DFT results

Calculations on tetragonal AlInSe2 [P4/mmm, tetragonal] (1:1 superlattice) with DFT-LDA yield a bulk modulus of 69 GPa.